Calculated properties

Compound, Symmetry, Functional, net magnetic moment μ [μB/atom]
monoclinic Rb3AcPu2Te6, C2/m, r2SCAN+rVV10, 0.8
hexagonal Ta3V7Si6, P-62m, r2SCAN, 0.2
monoclinic SrCoPoO5, C2/c, r2SCAN+U, 0.0
Ti6ZnGa, P4/mmm, r2SCAN, 0.0
tetragonal Eu2GdSbO6, I4/m, r2SCAN, 2.1
rhombohedral nickel orthotellurate (Ni3TeO6), R-3, r2SCAN+U, 0.0
orthorhombic TaVAl, Amm2, r2SCAN, 0.0
CoIrPd, I4mm, r2SCAN, 1.1
monoclinic Ac2MnSnO6, C2/m, r2SCAN+U, 0.0
rhombohedral Li4MnU3Se8, R-3m, r2SCAN, 0.2
tetragonal Ce2MgPd3Si4, P-4m2, r2SCAN, 0.0
tetragonal Ba3Ca4Mg, P4/mmm, r2SCAN, 0.0
orthorhombic Co4GeB, Pnma, r2SCAN, 0.0
tetragonal V2Fe3Al, P4/mmm, r2SCAN, 0.0
tetragonal Ba2CuAmO6, I4/m, r2SCAN+U, 0.0
cubic NiMn2Te4, Fd-3m, r2SCAN, 0.9
tetragonal CoPd3Cu2, P4/mmm, r2SCAN, 0.0
trigonal Cs3Ag2PuCl9, P-3m1, r2SCAN+rVV10, 0.0
Mg3FeO4, P-1, r2SCAN+U, 0.0
orthorhombic Ba4MnPu3O12, Fmm2, r2SCAN, 0.0
Na2NbF6, P42/mnm, r2SCAN, 0.1
cubic Na6VF8, Fm-3m, r2SCAN+U, 0.2
Sr2TiTaO6, P-1, r2SCAN+U, 0.0
rhombohedral Tl2SrMnCl6, R-3, r2SCAN+U+rVV10, 0.0
orthorhombic KFeZrS3, Cmcm, r2SCAN, 0.5
orthorhombic RbV4Cl11, Pmma, r2SCAN+U+rVV10, 0.6
La2PuO6, Immm, r2SCAN, 0.2
monoclinic Rb2U2VSe6, C2/m, r2SCAN+rVV10, 0.6
orthorhombic SrCdMn2F8, Cmmm, r2SCAN+U, 0.0
tetragonal BaFeSi4O10, P4/nmm, r2SCAN+U, 0.2
orthorhombic Y6Mg9Co2, Pnnm, r2SCAN, 0.0
tetragonal ZrTiZnGa, I-4m2, r2SCAN, 0.0